Simulation summary

MgSbO2F (P21/m), -2% [001] uniaxial strain; r²SCAN+rVV10; largest Mg–ligand distance in the first coordination shell 2.129 Å; avg. transverse strain ε_T 0.873 %
CdMg2Se2Te (Cmc21), -1% [100] uniaxial strain; r2SCAN; largest Mg–ligand distance in the first coordination shell 2.785 Å; avg. transverse strain ε_T 0.335 %
Cd2MgSeSTe (Cm), (001)-plane biaxial strain: +3%; HSE06; largest Mg–ligand distance in the first coordination shell 2.788 Å; ε_zz (z normal to the (001) plane) -3.577 %
ordered MgHf0.5Ti0.5N2 (P2/m), +1% [001] uniaxial strain; HSE06; largest Mg–ligand distance in the first coordination shell 2.283 Å; avg. transverse strain ε_T -0.170 %
ordered Mg2Ta0.5Nb0.5N3 (Cm), (100)-plane biaxial strain: +0.8%; r2SCAN; largest Mg–ligand distance in the first coordination shell 2.154 Å; ε_zz (z normal to the (100) plane) -0.710 %
MgB2C2 (Pnnm), under 20 GPa pressure; r2SCAN; largest Mg–ligand distance in the first coordination shell 2.364 Å; volumetric strain -12.15 %
CdMg2CaO4 (Cmmm), (001)-plane biaxial strain: -3%; r2SCAN; largest Mg–ligand distance in the first coordination shell 2.259 Å; ε_zz (z normal to the (001) plane) 2.145 %
Mg2V2O7 (P-1), +1.6% uniaxial strain along [100]; r2SCAN; largest Mg–ligand distance in the first coordination shell 2.308 Å; avg. transverse strain ε_T -0.601 %
ordered MgHfAs0.5P1.5 (Pm), under 1.5 GPa pressure; r2SCAN; largest Mg–ligand distance in the first coordination shell 2.701 Å; volumetric strain -1.570 %